Relaxed structures from a DFT study of interstitial Li at the P core of the Lomer edge dislocation in GaP (F-43m)

They can include metastable forms and reference structures, such as a clean host or a free molecule. Learned potentials proposed many of the starting structures, and made any amorphous part.

The defect in the dipole's cell (Ga280LiP280, charge +1), relaxed in r2SCAN:
561
Lattice="19.1433 -19.3605 -1.9294 19.1434 19.3605 1.9258 0 0 15.4207" pbc="T T T"
Ga 19.193 -17.282 0
P 21.206 -15.907 -0.002
P 17.428 -15.802 0.018
Ga 19.671 -11.759 -0.002
Ga 23.502 -11.808 -0.003
Ga 15.913 -11.672 -0.004
Ga 12.149 -11.508 -0.004
P 25.495 -10.465 -0.002
P 21.605 -10.383 -0.003
P 10.208 -10.251 0
P 14.079 -10.257 -0.004
P 17.822 -10.332 -0.004
Ga 8.28 -6.417 0.003
Ga 12.123 -6.416 -0.003
Ga 15.881 -6.306 -0.006
Ga 19.604 -6.224 -0.003
Ga 23.461 -6.209 -0.002
Ga 27.374 -6.151 -0.001
Ga 31.303 -6.145 -0.001
P 10.203 -5.169 0.001
P 6.45 -5.021 0.005
P 13.955 -5.02 -0.004
P 17.666 -4.84 -0.002
P 21.473 -4.828 -0.001
P 25.355 -4.773 -0.001
P 33.327 -4.779 -0.001
P 29.33 -4.706 -0.001
Ga 8.991 -1.201 0.002
Ga 11.418 -1.203 0
Ga 30.038 -1.231 -0.002
Ga 5.329 -0.789 0.001
Ga 15.097 -0.791 0
Li 32.612 -0.783 -0.001
Ga 1.499 -0.705 0
Ga 18.953 -0.712 0
Ga 22.846 -0.656 0
Ga 26.895 -0.603 -0.001
Ga 35.914 -0.582 -0.003
P 18.779 -18.637 1.919
Ga 17.613 -14.474 1.943
Ga 21.408 -14.546 1.927
P 23.416 -13.204 1.925
P 19.565 -13.114 1.933
P 15.835 -12.991 1.925
Ga 10.205 -8.963 1.927
Ga 14.075 -8.967 1.923
Ga 17.831 -8.995 1.923
Ga 21.61 -8.997 1.926
Ga 25.486 -9.035 1.928
P 8.268 -7.704 1.93
P 12.142 -7.702 1.925
P 15.949 -7.619 1.923
P 19.696 -7.591 1.925
P 23.536 -7.615 1.926
P 27.41 -7.582 1.931
Ga 10.196 -3.895 1.928
Ga 6.556 -3.713 1.934
Ga 13.845 -3.711 1.922
Ga 17.475 -3.484 1.925
Ga 21.29 -3.452 1.925
Ga 25.212 -3.374 1.932
Ga 33.445 -3.378 1.932
P 8.447 -2.438 1.928
P 11.953 -2.443 1.931
P 4.904 -2.126 1.927
P 15.504 -2.128 1.928
P 19.287 -2.062 1.927
P 23.138 -2.03 1.924
P 35.538 -2.006 1.9
Ga 7.87 1.828 1.928
Ga 12.546 1.823 1.931
Ga 3.9 2.019 1.928
Ga 16.526 2.011 1.93
Ga 20.39 2.06 1.928
Ga 24.175 2.117 1.913
Ga 34.623 2.19 1.922
Ga 31.018 2.521 1.897
Ga 27.687 2.608 1.945
P 10.211 2.976 1.929
P 6.005 3.326 1.926
P 14.419 3.317 1.932
P 18.372 3.439 1.932
P 22.193 3.497 1.93
P 25.741 3.792 1.937
P 32.948 3.762 1.925
P 29.382 4.104 1.924
Ga 8.273 7.411 1.928
Ga 12.143 7.411 1.929
Ga 16.056 7.548 1.931
Ga 19.893 7.588 1.932
Ga 23.641 7.693 1.93
Ga 27.413 7.85 1.926
P 10.207 8.873 1.929
P 14.063 8.895 1.93
P 17.957 8.967 1.931
P 21.731 9.029 1.932
P 25.481 9.1 1.929
Ga 19.942 13.142 1.93
Ga 23.667 13.054 1.932
Ga 16.088 13.153 1.929
P 18.071 14.537 1.928
P 21.884 14.521 1.929
Ga 29.32 -3.277 1.951
P 27.135 -1.953 1.951
P 31.478 -1.997 1.965
Ga 19.16 -17.298 3.85
P 21.18 -15.918 3.85
Ga 15.881 -6.304 3.849
Ga 35.846 -0.661 3.84
Ga 31.895 -0.601 3.833
P 34.043 0.813 3.825
P 28.225 1.293 3.85
Ga 33.038 5.088 3.843
Ga 29.361 5.359 3.846
Ga 18.243 15.924 3.848
P 20.263 17.304 3.849
P 17.362 -15.857 3.851
Ga 19.67 -11.758 3.859
Ga 23.5 -11.81 3.854
Ga 15.91 -11.669 3.851
Ga 12.147 -11.504 3.855
P 25.494 -10.467 3.855
P 21.604 -10.383 3.855
P 14.077 -10.254 3.853
P 17.821 -10.332 3.852
P 10.206 -10.249 3.856
Ga 8.28 -6.416 3.858
Ga 12.123 -6.415 3.852
Ga 19.604 -6.223 3.852
Ga 23.457 -6.213 3.855
Ga 27.37 -6.154 3.868
Ga 31.31 -6.141 3.86
P 10.203 -5.169 3.856
P 6.45 -5.021 3.86
P 13.955 -5.019 3.852
P 17.666 -4.838 3.853
P 21.474 -4.827 3.853
P 25.354 -4.781 3.856
P 33.337 -4.783 3.858
P 29.325 -4.709 3.877
Ga 8.985 -1.2 3.858
Ga 11.415 -1.202 3.856
Ga 5.309 -0.789 3.856
Ga 15.098 -0.792 3.855
Ga 1.453 -0.708 3.852
Ga 18.954 -0.714 3.855
Ga 22.839 -0.67 3.853
Ga 26.774 -0.581 3.856
P 7.419 0.505 3.853
P 12.991 0.499 3.86
P 3.512 0.67 3.852
P 16.901 0.665 3.858
P 20.774 0.716 3.856
P 24.654 0.794 3.853
P 30.468 1.287 3.854
Ga 10.209 4.449 3.857
Ga 6.161 4.712 3.855
Ga 14.256 4.706 3.859
Ga 18.157 4.805 3.859
Ga 21.972 4.853 3.857
Ga 25.651 5.103 3.863
P 8.253 5.963 3.856
P 12.166 5.961 3.857
P 16.147 6.149 3.86
P 20.012 6.221 3.86
P 23.715 6.376 3.862
P 27.425 6.569 3.853
P 31.286 6.58 3.854
Ga 10.204 10.318 3.858
Ga 14.066 10.328 3.859
Ga 17.945 10.359 3.858
Ga 21.719 10.368 3.86
Ga 25.479 10.391 3.857
P 16.018 11.743 3.857
P 23.604 11.739 3.859
P 12.137 11.781 3.86
P 19.854 11.771 3.857
Ga 22.072 15.878 3.857
P 18.774 -18.641 5.78
Ga 21.395 -14.553 5.778
Ga 17.583 -14.505 5.779
P 23.407 -13.21 5.778
P 19.543 -13.133 5.778
P 15.834 -12.989 5.779
Ga 10.204 -8.961 5.783
Ga 14.075 -8.963 5.779
Ga 17.83 -8.993 5.778
Ga 21.611 -8.994 5.78
Ga 25.485 -9.039 5.785
P 8.268 -7.702 5.786
P 12.142 -7.701 5.781
P 15.949 -7.617 5.778
P 19.696 -7.59 5.78
P 23.537 -7.615 5.782
P 27.41 -7.587 5.789
Ga 10.196 -3.895 5.784
Ga 6.555 -3.712 5.789
Ga 13.845 -3.71 5.778
Ga 17.478 -3.484 5.781
Ga 21.298 -3.454 5.781
Ga 25.233 -3.379 5.78
Ga 33.465 -3.376 5.78
Ga 29.352 -3.244 5.779
P 8.447 -2.439 5.784
P 11.952 -2.441 5.786
P 4.901 -2.126 5.783
P 15.506 -2.128 5.783
P 19.293 -2.063 5.783
P 23.151 -2.032 5.781
P 35.542 -2.026 5.775
P 27.156 -1.932 5.782
P 31.542 -1.932 5.783
Ga 7.86 1.826 5.782
Ga 12.545 1.822 5.786
Ga 3.881 2.014 5.781
Ga 16.527 2.01 5.785
Ga 20.392 2.058 5.784
Ga 24.176 2.119 5.782
Ga 34.521 2.116 5.766
Ga 27.702 2.572 5.778
Ga 31.002 2.569 5.776
P 10.207 2.974 5.784
P 5.991 3.322 5.78
P 14.419 3.317 5.787
P 18.374 3.438 5.786
P 22.194 3.496 5.786
P 25.758 3.775 5.784
P 32.941 3.776 5.778
P 29.352 4.12 5.779
Ga 8.271 7.41 5.784
Ga 12.144 7.41 5.785
Ga 16.057 7.547 5.787
Ga 19.893 7.588 5.787
Ga 23.64 7.695 5.788
Ga 27.413 7.851 5.78
P 10.207 8.871 5.785
P 14.063 8.893 5.786
P 17.957 8.967 5.786
P 21.73 9.03 5.788
P 25.481 9.101 5.784
Ga 16.095 13.147 5.786
Ga 19.942 13.144 5.782
Ga 23.668 13.053 5.788
P 18.072 14.541 5.778
P 21.885 14.521 5.784
Ga 19.16 -17.298 7.71
P 17.362 -15.857 7.707
P 21.18 -15.918 7.706
Ga 19.669 -11.759 7.697
Ga 23.497 -11.813 7.704
Ga 15.91 -11.669 7.707
Ga 12.147 -11.504 7.707
P 25.491 -10.473 7.707
P 21.603 -10.385 7.702
P 14.077 -10.254 7.705
P 17.82 -10.332 7.704
P 10.206 -10.249 7.71
Ga 8.28 -6.416 7.714
Ga 12.124 -6.415 7.708
Ga 15.882 -6.304 7.705
Ga 19.606 -6.223 7.707
Ga 23.461 -6.211 7.708
Ga 27.381 -6.139 7.709
Ga 31.319 -6.136 7.709
P 10.203 -5.168 7.712
P 6.45 -5.02 7.716
P 13.956 -5.019 7.707
P 17.668 -4.838 7.709
P 21.477 -4.827 7.709
P 25.361 -4.775 7.709
P 33.339 -4.776 7.709
P 29.348 -4.67 7.709
Ga 8.984 -1.199 7.713
Ga 11.414 -1.201 7.712
Ga 5.306 -0.789 7.712
Ga 15.098 -0.791 7.71
Ga 1.45 -0.711 7.71
Ga 18.956 -0.715 7.711
Ga 22.842 -0.672 7.71
Ga 35.851 -0.668 7.707
Ga 26.791 -0.582 7.71
Ga 31.911 -0.584 7.708
P 7.416 0.504 7.708
P 12.991 0.499 7.715
P 3.506 0.669 7.708
P 16.902 0.665 7.713
P 20.777 0.715 7.712
P 24.662 0.789 7.711
P 34.035 0.795 7.707
P 28.23 1.296 7.709
P 30.471 1.295 7.709
Ga 10.207 4.446 7.711
Ga 6.154 4.709 7.708
Ga 14.256 4.705 7.714
Ga 18.158 4.804 7.714
Ga 21.973 4.853 7.713
Ga 25.659 5.093 7.711
Ga 33.041 5.091 7.707
Ga 29.352 5.362 7.709
P 8.249 5.959 7.71
P 12.165 5.959 7.712
P 16.148 6.147 7.714
P 20.013 6.22 7.714
P 23.721 6.37 7.713
P 27.42 6.574 7.71
P 31.282 6.575 7.707
Ga 10.207 10.316 7.713
Ga 14.069 10.326 7.714
Ga 17.948 10.357 7.714
Ga 21.717 10.37 7.714
Ga 25.48 10.391 7.713
P 16.021 11.741 7.713
P 23.605 11.738 7.715
P 12.139 11.781 7.715
P 19.853 11.774 7.711
Ga 18.251 15.913 7.708
Ga 22.071 15.879 7.711
P 20.258 17.301 7.707
P 18.779 -18.637 9.64
Ga 17.612 -14.474 9.615
Ga 21.406 -14.548 9.63
P 23.415 -13.206 9.632
P 19.564 -13.115 9.623
P 15.834 -12.991 9.633
Ga 10.206 -8.963 9.638
Ga 14.075 -8.967 9.634
Ga 17.832 -8.995 9.632
Ga 21.609 -8.999 9.631
Ga 25.485 -9.04 9.63
P 8.268 -7.704 9.641
P 12.143 -7.702 9.636
P 15.949 -7.619 9.633
P 19.696 -7.591 9.634
P 23.536 -7.618 9.633
P 27.41 -7.588 9.628
Ga 10.196 -3.894 9.639
Ga 6.555 -3.712 9.644
Ga 13.845 -3.71 9.633
Ga 17.478 -3.484 9.636
Ga 21.298 -3.454 9.638
Ga 25.233 -3.379 9.639
Ga 33.465 -3.376 9.638
Ga 29.352 -3.244 9.64
P 8.447 -2.439 9.639
P 11.953 -2.441 9.641
P 4.901 -2.126 9.639
P 15.506 -2.128 9.639
P 19.293 -2.063 9.639
P 23.151 -2.032 9.639
P 35.542 -2.026 9.641
P 27.156 -1.932 9.637
P 31.542 -1.932 9.634
Ga 7.859 1.826 9.637
Ga 12.545 1.822 9.641
Ga 3.881 2.014 9.637
Ga 16.527 2.01 9.64
Ga 20.392 2.058 9.64
Ga 24.176 2.119 9.64
Ga 34.521 2.117 9.647
Ga 27.702 2.572 9.64
Ga 31.002 2.569 9.64
P 10.207 2.974 9.639
P 5.991 3.322 9.635
P 14.42 3.317 9.642
P 18.374 3.437 9.642
P 22.193 3.496 9.64
P 25.758 3.774 9.638
P 32.941 3.776 9.636
P 29.352 4.12 9.638
Ga 8.271 7.407 9.637
Ga 12.145 7.407 9.639
Ga 16.059 7.546 9.641
Ga 19.895 7.587 9.642
Ga 23.64 7.696 9.638
Ga 27.413 7.85 9.64
P 10.208 8.868 9.638
P 14.065 8.891 9.64
P 17.959 8.965 9.641
P 21.73 9.031 9.64
P 25.481 9.1 9.641
Ga 16.096 13.149 9.639
Ga 19.944 13.141 9.64
Ga 23.668 13.054 9.643
P 18.075 14.538 9.638
P 21.884 14.522 9.639
P 17.428 -15.802 11.54
Ga 27.37 -6.154 11.55
P 29.325 -4.709 11.542
Ga 19.192 -17.283 11.559
P 21.206 -15.908 11.559
Ga 19.671 -11.759 11.558
Ga 23.501 -11.809 11.56
Ga 15.913 -11.672 11.562
Ga 12.149 -11.508 11.566
P 25.495 -10.467 11.561
P 21.605 -10.384 11.56
P 10.208 -10.251 11.566
P 14.079 -10.257 11.562
P 17.822 -10.332 11.56
Ga 8.28 -6.417 11.568
Ga 12.124 -6.416 11.563
Ga 15.882 -6.306 11.56
Ga 19.605 -6.224 11.562
Ga 23.456 -6.215 11.561
Ga 31.31 -6.142 11.559
P 10.203 -5.169 11.566
P 6.45 -5.021 11.57
P 13.956 -5.02 11.562
P 17.666 -4.839 11.564
P 21.474 -4.828 11.565
P 25.353 -4.782 11.562
P 33.337 -4.783 11.56
Ga 8.985 -1.199 11.568
Ga 11.414 -1.2 11.566
Ga 5.309 -0.789 11.568
Ga 15.098 -0.791 11.565
Ga 1.453 -0.708 11.569
Ga 18.954 -0.714 11.566
Ga 22.838 -0.67 11.567
Ga 35.846 -0.661 11.574
Ga 26.774 -0.581 11.564
Ga 31.896 -0.601 11.583
P 7.419 0.505 11.564
P 12.991 0.499 11.57
P 3.511 0.67 11.565
P 16.901 0.665 11.569
P 20.774 0.716 11.568
P 24.654 0.794 11.569
P 34.043 0.813 11.587
P 28.225 1.293 11.568
P 30.468 1.287 11.563
Ga 10.209 4.447 11.565
Ga 6.16 4.711 11.562
Ga 14.256 4.705 11.569
Ga 18.158 4.804 11.569
Ga 21.972 4.853 11.569
Ga 25.651 5.103 11.559
Ga 33.038 5.088 11.57
Ga 29.361 5.359 11.571
P 8.253 5.96 11.564
P 12.166 5.959 11.567
P 16.148 6.147 11.569
P 20.013 6.22 11.569
P 23.715 6.376 11.564
P 27.425 6.569 11.568
P 31.286 6.58 11.56
Ga 10.206 10.316 11.564
Ga 14.069 10.326 11.565
Ga 17.948 10.357 11.568
Ga 21.719 10.368 11.57
Ga 25.479 10.391 11.569
P 16.021 11.741 11.566
P 23.604 11.739 11.569
P 12.139 11.781 11.563
P 19.854 11.772 11.569
Ga 18.251 15.913 11.568
Ga 22.071 15.879 11.567
P 20.258 17.301 11.566
P 18.853 -18.622 13.49
Ga 17.612 -14.477 13.489
Ga 21.411 -14.545 13.489
P 23.419 -13.203 13.489
P 19.566 -13.116 13.488
P 15.836 -12.992 13.489
Ga 10.205 -8.964 13.493
Ga 14.076 -8.967 13.489
Ga 17.832 -8.995 13.488
Ga 21.61 -8.997 13.489
Ga 25.487 -9.036 13.489
P 8.268 -7.704 13.496
P 12.143 -7.703 13.491
P 15.949 -7.619 13.488
P 19.696 -7.591 13.49
P 23.536 -7.615 13.491
P 27.41 -7.582 13.487
Ga 10.196 -3.895 13.493
Ga 6.557 -3.714 13.499
Ga 13.845 -3.712 13.487
Ga 17.475 -3.485 13.491
Ga 21.29 -3.453 13.493
Ga 25.211 -3.374 13.486
Ga 33.445 -3.378 13.485
Ga 29.319 -3.276 13.468
P 8.447 -2.439 13.494
P 11.953 -2.443 13.495
P 4.904 -2.126 13.495
P 15.504 -2.128 13.494
P 19.287 -2.063 13.494
P 23.138 -2.03 13.496
P 27.134 -1.953 13.468
P 31.479 -1.996 13.452
P 35.538 -2.007 13.514
Ga 7.87 1.828 13.491
Ga 12.546 1.823 13.496
Ga 3.9 2.018 13.49
Ga 16.527 2.01 13.496
Ga 20.39 2.06 13.496
Ga 24.175 2.116 13.509
Ga 34.623 2.19 13.49
Ga 31.017 2.52 13.52
Ga 27.687 2.608 13.473
P 10.211 2.976 13.494
P 6.004 3.326 13.489
P 14.419 3.317 13.498
P 18.373 3.439 13.497
P 22.193 3.497 13.496
P 25.741 3.791 13.484
P 32.948 3.762 13.489
P 29.382 4.104 13.494
Ga 8.273 7.41 13.492
Ga 12.144 7.409 13.494
Ga 16.058 7.547 13.496
Ga 19.893 7.588 13.497
Ga 23.641 7.693 13.495
Ga 27.413 7.85 13.494
P 10.208 8.871 13.492
P 14.064 8.893 13.494
P 17.958 8.966 13.497
P 21.731 9.029 13.497
P 25.481 9.1 13.496
Ga 16.095 13.147 13.493
Ga 19.942 13.143 13.497
Ga 23.667 13.053 13.498
P 18.072 14.541 13.499
P 21.885 14.521 13.494
P 7.431 0.507 15.419
P 12.992 0.499 15.425
P 3.541 0.675 15.419
P 16.9 0.665 15.424
P 20.773 0.717 15.422
P 24.675 0.785 15.421
P 34.22 0.97 15.417
P 30.428 1.214 15.419
P 28.185 1.378 15.42
Ga 10.21 4.449 15.421
Ga 6.163 4.713 15.419
Ga 14.256 4.706 15.424
Ga 18.157 4.805 15.424
Ga 21.972 4.853 15.424
Ga 25.656 5.098 15.421
Ga 33.044 5.08 15.417
Ga 29.359 5.353 15.419
P 8.255 5.963 15.42
P 12.166 5.961 15.423
P 16.147 6.149 15.425
P 20.012 6.221 15.425
P 23.718 6.373 15.423
P 27.426 6.568 15.42
P 31.287 6.572 15.417
Ga 10.204 10.318 15.42
Ga 14.066 10.328 15.421
Ga 17.946 10.359 15.424
Ga 21.719 10.367 15.425
Ga 25.478 10.391 15.423
P 16.018 11.743 15.423
P 23.604 11.739 15.425
P 12.137 11.781 15.418
P 19.854 11.771 15.423
Ga 18.243 15.924 15.428
Ga 22.072 15.878 15.422
P 20.263 17.304 15.423
